Calculated properties

Formula	Space group	Theory	Remark	Result
Hf₂SnN MAX phase	P6₃/mmc	PBEsol	-	DOS near EF (about ±0.2 eV) 0.380 states/eV per atom; GH 82.95 GPa; VRH Young's modulus 212.6 GPa; c11 254.2 GPa; c12 101.2 GPa; c13 119.7 GPa
CaRh₃SiGe	P6̄m2	r²SCAN+D3(BJ)-ATM+SOC	doubtful	DOS near EF (about ±0.2 eV) 0.277 states/eV per atom
ScNi₄Au	F4̄3m	WC	-	DOS near EF (about ±0.2 eV) 1.069 states/eV per atom
TiAl₅	Cm	LDA	-	DOS near EF (about ±0.2 eV) 0.526 states/eV per atom